DFT results

We ran PBE+D3(BJ) on zirconium ditelluride [P3̄m1] and found that its atomic volume is 28.4 Å^3/atom.
We ran SCAN on B20 RuGe [P213] (at 8 GPa) and found that its atomic volume is 13.6 Å^3/atom.
When zinc silicon nitride [R3m] (-3% isotropic strain within the (0001) plane) is calculated with CHGNet 0.3.0 (machine-learned potential), the atomic volume is 10.4 Å^3/atom.
When Li₇Ge₂ [Cmmm] (lattice fixed to that of Li₇Sn₂) is calculated with DFT (PBE), the bulk elastic modulus is 15 GPa.